| Crystal | Case | Functional | Remark | Energy difference from the polar Pca2_1 phase, E − E(Pca2_1) [meV per formula unit] |
|---|---|---|---|---|
| tetragonal (P42/nmc) phase of ZrO2 doped with Bi on 18.8% of cation sites, with 4.69% of the O sites vacant for charge compensation | unstressed, disorder represented by a single Zr26Bi6O61 quasirandom cell | r²SCAN | the same calculation in r2SCAN+rVV10 missed its lab check; a more distorted form of the stress-free polar phase is lower; the tetragonal cell has distorted in this method | -14.8 |
| non-polar orthorhombic Hf0.5Zr0.5O2 (space group Pbcn) doped with 18.8 cat.% Sn | unstressed, disorder represented by a single Hf13Zr13Sn6O64 quasirandom cell | GGA-PBEsol | not checked against measurements | 18.5 |
| monoclinic (P21/c) Hf0.5Zr0.5O2 with Ca on 9.38% of the cation sites and compensating vacancies on 4.69% of the O sites | stress-free, one quasi-random Zr15Hf14Ca3O61 cell | GGA-PBEsol | not checked against measurements; a more distorted form of the stress-free polar phase is lower | -53.5 |
| silicon-doped ZrO2, monoclinic P21/c polymorph, 3.12% cation-site doping | unstressed, disorder represented by a single Zr31SiO64 quasirandom cell | DFT-LDA | not checked against measurements | -37.2 |
| tetragonal (P42/nmc) phase of Hf0.5Zr0.5O2 doped with Ca on 6.25% of cation sites, with 3.12% of the O sites vacant for charge compensation | unstressed, disorder represented by a single Hf15Zr15Ca2O62 quasirandom cell | DFT-LDA | the same calculation in r2SCAN+rVV10 missed its lab check; the tetragonal cell is distorted, and is tetragonal only on average | -29.4 |
| Al-doped t-HfO2 (P42/nmc, 12.5% cation substitution, 3.12% of O sites vacant for charge compensation, dopants filling successive cation planes normal to the polar-phase c axis) | Hf28Al4O62 periodic cell, no epitaxial constraint, relaxed lattice | r²SCAN | the same calculation in r2SCAN+rVV10 missed its lab check; the tetragonal cell is distorted, and is tetragonal only on average | 2.2 |
| non-polar orthorhombic HfO2 (space group Pbcn) doped with 3.12 cat.% Si | unstressed, disorder represented by a single Hf31SiO64 quasirandom cell | DFT-LDA | not checked against measurements | 95.8 |
| Hf0.5Zr0.5O2:Gd,Ta (3.12 and 3.12 cat%, respectively) in the monoclinic P21/c phase | unstressed, disorder represented by a single Hf15Zr15GdTaO64 quasirandom cell | DFT-LDA | not checked against measurements | -40.1 |
| Gd+Ta co-substituted Hf0.5Zr0.5O2 with the tetragonal P42/nmc structure (cation-site fractions: 6.25% Gd, 6.25% Ta) | unstressed, disorder represented by a single Hf14Zr14Gd2Ta2O64 quasirandom cell | r2SCAN+rVV10 | this method missed its lab check | 34.1 |
| tetragonal (P42/nmc) phase of ZrO2 doped with Y on 6.25% of cation sites, with 1.56% of the O sites vacant for charge compensation | unstressed, disorder represented by a single Zr30Y2O63 quasirandom cell | GGA-PBEsol | the same calculation in r2SCAN+rVV10 missed its lab check | -2.4 |
| t-phase (P42/nmc) Hf0.75Zr0.25O2 with an uncompensated O-vacancy concentration of 4.69% of O sites | unstressed, disorder represented by a single Hf24Zr8O61 quasirandom cell | r²SCAN | the same calculation in r2SCAN+rVV10 missed its lab check | 54.8 |
| monoclinic HfO2, space group P21/c, doped with cobalt (3.12% of cation sites) and containing 1.56% compensating oxygen vacancies | unstressed, disorder represented by a single Hf31CoO63 quasirandom cell | GGA-PBEsol | not checked against measurements | -62.2 |